Computed values

crystal & space group & functional & result \\
\hline
Ti2Mn2Ir2GaAl & C222 & r²SCAN & modulus of the Mn atomic spin moment with SO coupling 3.66 μB \\
CaPu(PO$_4$)$_2$ & C2/m & r2SCAN+U & modulus of the Pu atomic spin moment with SO coupling 3.41 μB; total spin magnetic moment with spin-orbit coupling 3.85 μB per formula unit \\